Computed values

DFT (LDA) predicts that the (11-20) surface of Ti2C (space group R-3m) (6.2 Å film) has a calculated band gap E<sub>g</sub> of 0.00 eV.